Calculated properties

* NbSi3C2Ge2 (#156): DFT-LDA density of states N(E) averaged over approximately E_F ± 0.4 eV 0.382 states/eV per atom
* copper thiophosphate (Cu3PS4) (#6): GGA-PBE density of states N(E) averaged over approximately E_F ± 0.4 eV 0.374 states/eV per atom
* WMo2VTe8 (Pm), -1.2% biaxial strain in the (001) plane: DFT-LDA density of states N(E) averaged over approximately E_F ± 0.4 eV 0.367 states/eV per atom
* Ta2V2GeSi7 (#44): r2SCAN+rVV10 density of states N(E) averaged over approximately E_F ± 0.4 eV 0.337 states/eV per atom
* LaIr3 (R-3m), at 16 GPa: vdW-DF-cx density of states N(E) averaged over approximately E_F ± 0.4 eV 0.872 states/eV per atom
* W3MoSi8 (C2/m), +0.75% uniaxial strain along [010]: GGA-PBE density of states N(E) averaged over approximately E_F ± 0.4 eV 0.128 states/eV per atom
* HfTi3AlN3 (#187), under uniaxial strain of +1% in the [11-20] direction: GGA-PBEsol density of states N(E) averaged over approximately E_F ± 0.4 eV 0.289 states/eV per atom, strain-induced change in total energy 1.265 meV/atom, stress along the uniaxial loading direction (positive for tension) 3.457 GPa
* orthorhombic silver(II) fluoride: r2SCAN+rVV10 density of states N(E) averaged over approximately E_F ± 0.4 eV 0.499 states/eV per atom
* YMn3Nb3Ge6 (#183), (0001) plane strained biaxially by -0.8%: optB86b-vdW density of states N(E) averaged over approximately E_F ± 0.4 eV 0.506 states/eV per atom, spin polarization ratio near the Fermi energy 12.61 %, maximum spin magnetic moment on a single atom 2.024 μ_B
* nickel arsenide (NiAs) (#36): GGA-PBE density of states N(E) averaged over approximately E_F ± 0.4 eV 0.585 states/eV per atom, energy per atom referenced to the P63/mmc structure -2.50 meV/atom
* TaW2ReSe8 (Pmm2), +1.6% uniaxial strain along [001], other dimensions held: PBE+D3(BJ) density of states N(E) averaged over approximately E_F ± 0.4 eV 0.380 states/eV per atom, strain-induced change in total energy 2.514 meV/atom, stress along the uniaxial loading direction (positive for tension) 2.521 GPa
* CrTiCN (#8), (001) plane strained biaxially by -0.75%: DFT-LDA density of states N(E) averaged over approximately E_F ± 0.4 eV 0.533 states/eV per atom, maximum spin magnetic moment on a single atom 1.191 μ_B
* NbW3S8 (#187), under uniaxial strain of -1% in the [0001] direction: RPBE density of states N(E) averaged over approximately E_F ± 0.4 eV 0.186 states/eV per atom
* Lu2CoRu5B4 (Cmmm), +2% biaxial strain in the (010) plane: GGA-PBE density of states N(E) averaged over approximately E_F ± 0.4 eV 0.672 states/eV per atom
* Fe4Ta2O9 (P-3c1), +0.75% biaxial strain in the (0001) plane: GGA-PBE density of states N(E) averaged over approximately E_F ± 0.4 eV 0.529 states/eV per atom, spin polarization ratio near the Fermi energy -99.90 %, maximum spin magnetic moment on a single atom 3.601 μ_B, strain-induced change in total energy 0.856 meV/atom, average of the two in-plane principal stresses (tension taken as positive) 1.803 GPa
* MnFeNi2 (#25), under uniaxial strain of -3.6% in the [100] direction: SCAN (remark: doubtful: the result may owe much to the strain of another method's geometry) density of states N(E) averaged over approximately E_F ± 0.4 eV 0.837 states/eV per atom, spin polarization ratio near the Fermi energy -14.95 %, maximum spin magnetic moment on a single atom 2.918 μ_B
* WFeCo2P2 (#26), (001) plane strained biaxially by -4.5%: vdW-DF density of states N(E) averaged over approximately E_F ± 0.4 eV 0.683 states/eV per atom, spin polarization ratio near the Fermi energy -10.53 %, maximum spin magnetic moment on a single atom 1.992 μ_B
* NaCl-type yttrium antimonide: GGA-PBE density of states N(E) averaged over approximately E_F ± 0.4 eV 0.157 states/eV per atom
* Ga5Al5C6As2 (#156), (0001) plane strained biaxially by +1%: GGA-PBEsol density of states N(E) averaged over approximately E_F ± 0.4 eV 0.103 states/eV per atom, average of the two in-plane principal stresses (tension taken as positive) 2.788 GPa
* MoSi2C3 (#156), (0001) plane strained biaxially by +1.5%: rVV10 density of states N(E) averaged over approximately E_F ± 0.4 eV 0.363 states/eV per atom, strain-induced change in total energy 6.825 meV/atom, average of the two in-plane principal stresses (tension taken as positive) 6.461 GPa
* IrAl5 (R-3c): GGA-PBE density of states N(E) averaged over approximately E_F ± 0.4 eV 0.411 states/eV per atom
* SiC (P3m1): PW91 density of states N(E) averaged over approximately E_F ± 0.4 eV 0.223 states/eV per atom
* FeSe (Cmme): DFT-LDA density of states N(E) averaged over approximately E_F ± 0.4 eV 0.715 states/eV per atom, maximum spin magnetic moment on a single atom 1.142 μ_B
* W2TiMoSe8 (Pmm2): GFN1-xTB (tight binding) (remark: doubtful: it relaxed to a cell whose proportions differ from the given one's by over 8%) density of states N(E) averaged over approximately E_F ± 0.4 eV 0.401 states/eV per atom
* TaTi3Se8 (#164), (0001) plane strained biaxially by +2.4%: GGA-PBE density of states N(E) averaged over approximately E_F ± 0.4 eV 0.389 states/eV per atom
* Sb2Sr2CaCu2O8 (#139): DFT-LDA (remark: doubtful) density of states N(E) averaged over approximately E_F ± 0.4 eV 0.164 states/eV per atom
* cupric oxide (CuO) (#194), external pressure of 1.5 GPa: GGA-PBE (remark: doubtful) density of states N(E) averaged over approximately E_F ± 0.4 eV 0.941 states/eV per atom
* Se2MoO9 (Cmmm): GGA-PBE (remark: doubtful) density of states N(E) averaged over approximately E_F ± 0.4 eV 0.498 states/eV per atom
* La7Ni3 (P63mc), +1% biaxial strain in the (10-10) plane: r2SCAN meta-GGA density of states N(E) averaged over approximately E_F ± 0.4 eV 1.028 states/eV per atom
* V2CoNiSi8 (#160), (0001) plane strained biaxially by +2%: rev-vdW-DF2 density of states N(E) averaged over approximately E_F ± 0.4 eV 0.483 states/eV per atom, strain-induced change in total energy 10.38 meV/atom, average of the two in-plane principal stresses (tension taken as positive) 5.479 GPa
* NiNb2S5 (Cmcm): DFT-LDA density of states N(E) averaged over approximately E_F ± 0.4 eV 0.285 states/eV per atom
* tin ditelluride (SnTe2) (#227): PBE+D3 density of states N(E) averaged over approximately E_F ± 0.4 eV 0.624 states/eV per atom